Calculated properties

thermal ALD of ruthenium on (10-11)-oriented ruthenium by sequential exposure to Ru(acac)2(CO)2 and HCOOH, doses: 10 Pa for 2 s then 100 Pa for 10 s, with 5 s purges, acac: acetylacetonate | a mean-field microkinetic model on r2SCAN+rVV10//rev-vdW-DF2 (worse than guessing on published processes) (remark: this model missed its lab check; the precursor already loosens a ligand as it lands; the model has no sink for the precursor's carbon, so any that stays limits growth; no growth of Ru, with solid C favoured; that may be false, as this functional puts deposition too far uphill) | net GPC (Ru, 100 °C) 0.00 atoms/nm² | net GPC (Ru, 200 °C) 0.00 atoms/nm²
sapphire (Al2O3), C–Mg defect pair (CAl–MgAl), charge -1, spin 1/2, about C1 symmetry, nucleus: Mg with 6 O at 1.94 to 2.10 Å, part of the defect, 2.96 Å from the atom with the most spin | HSE (remark: the isotropic part lacks core polarization) | isotropic hyperfine constant a(²⁵Mg) -0.51 MHz | axial component b of the ²⁵Mg hyperfine tensor (A∥ = A_iso + 2b) -0.18 MHz
Ge atom dissolved interstitially in amorphous WSi2, inserted into the largest voids, then relaxed, average over sites | PBEsol on r2SCAN geometries (remark: not checked against measurements; a learned potential made the glass) | solution energy referenced to bulk Ge 0.89 eV
polar Pca2₁ Hf0.25Zr0.75O2 containing Ca on 6.25% of cation sites together with compensating O-site vacancies on 3.12% of O sites, stress-free, one Zr23Hf7Ca2O62 SQS, monodomain, 1 = long axis, 3 = polarization direction with fluorite as the nonpolar reference | r2SCAN+rVV10 | clamped-ion e33 0.55 C/m² | internal-strain term of e33 -1.82 C/m² | C33 (clamped-ion) 412 GPa
monolayer HfSSe on monolayer HfS2, S-Hf-Se from the bottom, in AbC BcA stacking, stacking sequence read from the bottom up, capital letters denote anions, lattice-matched by strain | optB86b-vdW (remark: not checked against measurements; sensitive to the choice of valence shells) | interlayer sliding energy measured from the AbC AbC registry 25.11 meV per unit cell | vdW gap d_vdW (atomic plane to atomic plane) 3.099 Å
indium zinc oxide (amorphous, 1 In per 5 Zn), O atom (of a hydroxyl; neighbours Zn at 2.01 Å (which has 4 O), Zn at 2.14 Å (4 O), In at 2.49 Å (6 O); H at 0.976 Å; 0.98 Å from the defect) at interstitial H (charge +1; as a hydroxyl; nearest metals Zn at 2.4 Å, Zn at 2.4 Å, Zn at 2.6 Å, Zn at 2.6 Å and In at 2.7 Å), 1 eV broadening, energies calibrated against the measured ZnO peak | r2SCAN with a full core hole (remark: not checked against measurements; a learned potential made the glass) | O K-edge σ_abs at peak 1 of 2 1.64 Mb | X-ray absorption cross-section σ at the 2nd of 2 O K-edge peaks 0.41 Mb
third intermediate in the aqueous cleavage of the Si-Si bond of SiF3-Si(GeH3)3 (a cluster model of SiGe) by OH⁻, 3 further explicit waters, etchant at 1 mol/L, associative path; at this point: with the bond broken and a new group on the center | ωB97M-V/SMD//B3LYP-D4 | q_IAO(central Si) 2.03 e | q_IAO(leaving Si) -0.36 e
Ge (Fd-3m) with Cd on 3.12% of the Ge sites (1.4×10²¹ cm⁻³), periodic array of neutral dopants, at the undoped r2SCAN lattice, no spin-orbit coupling, conduction band edge taken at L | TASK on r2SCAN geometries (remark: not checked against measurements) | doping-induced shift of the lowest sublevel of the split valence band edge -0.920 eV | share of the valence-band-edge spectral weight in the lowest split level 18 % | dopant-induced energy shift of the second-lowest-lying state split from the valence-band edge 0.469 eV | spectral weight carried by the second-lowest component of the split valence band maximum 79 %
WC (P-6m2), In migration by the vacancy mechanism, on W's site, paired with a vacancy of W, rich limits set by the pure elements or spontaneous vacancies, ignoring other compounds | PBEsol on r2SCAN geometries (remark: the same calculation in r2SCAN missed its lab check; diffusion in real samples may be far faster) | W-rich activation energy for diffusion via equilibrium vacancies 10.12 eV | C-rich activation energy for diffusion via equilibrium vacancies 9.63 eV
gallium zinc oxide (amorphous, 1 Ga per 2 Zn), O atom (bonded to 1 Ga and 3 Zn; 3.38 Å from the defect) at an O vacancy (charge +2; the missing O was bonded to 4 Zn; nearest metals Zn at 1.9 Å, Zn at 2.1 Å, Zn at 2.4 Å, Zn at 3.0 Å and Zn at 3.3 Å) | HSE06 on r2SCAN geometries (remark: such values missed their lab check; a learned potential made the glass) | ¹⁷O quadrupole coupling constant (C_Q) -1.58 MHz
gallium zinc oxide (amorphous, 1 Ga per 1 Zn), O atom (bonded to 2 Ga and 1 Zn at 1.84 to 1.98 Å), defect-free, melt-quenched sample 7 | LAK on r2SCAN geometries (remark: such values missed their lab check; a learned potential made the glass) | ¹⁷O quadrupole coupling constant (C_Q) 4.47 MHz
zinc-blende GaAs (F-43m), As on Ga's site next to Ga on As's site, charge +1, spin 1/2, about Cs symmetry, nucleus: Ga with 3 As at 2.43 to 2.48 Å and 1 Ga at 2.49 Å, 2.49 Å from the atom with the most spin, mean of 2 alike | HSE (remark: probably depends on the cell's size; sensitive to the k-mesh; the isotropic part lacks core polarization) | isotropic hyperfine parameter a(⁶⁹Ga) 205 MHz | anisotropic part (A∥ − a_iso)/2 of the ⁶⁹Ga hyperfine interaction 40.9 MHz
rearranged form of fluorinated wurtzite ZnO(10-10), with F, recoil ejection of F from the surface, kick along the outward normal to the F atom, which has 2 F-Zn bonds to the surface and is outermost, 1.34 nm² cell at 0 K, one trajectory after a recoil of 6.042 eV | r2SCAN molecular dynamics | F rise (t = 7.07 fs) 0.54 Å | F rise (t = 15.2 fs) 1.07 Å | F rise (t = 23.36 fs) 1.51 Å | F rise (t = 35.31 fs) 2.04 Å | F rise (t = 49.54 fs) 2.57 Å
ZrC (Fm-3m, no. 225), vacancy-assisted Mo migration, on the Zr sublattice, in a pair with one Zr vacancy | RPBE on r2SCAN geometries (remark: the same calculation in r2SCAN missed its lab check; a lower path may be missing) | activation energy of diffusion at a fixed vacancy concentration 4.56 eV
surface reaction TaI2(a) → TaI(a) + I(a) on the Al termination of Al3Ta(110) in the presence of 17.2 preadsorbed Al atoms per nm², surface cell area 1.4 nm² | harmonic transition-state theory on r2SCAN+rVV10//rev-vdW-DF2 (remark: the same calculation in rev-vdW-DF2 missed its lab check on clean surfaces' barriers; the surface itself rearranges; an adsorbed state may be short-lived; the products may have a lower form, or attract) | common logarithm of the rate constant of the back reaction in s⁻¹ per site, at 300 °C and unit coverages 13.1
aqueous conversion of [In(C2HO4)(H2O)5]²⁺ (octahedral, singlet, ligand bound by 1 carboxyl O, protonated at carboxyl O) to [In(C2HO4)(H2O)4]²⁺ (octahedral, singlet, ligand bound by 2 carboxyl O, protonated at carboxyl O), balanced by liquid water; ligand, in any protonation state: oxalate | PBE0-D3(BJ)/SMD//B3LYP-D4 with no outer waters (remark: not checked against measurements) | ΔG⦵ at 25 °C 2.0 kJ/mol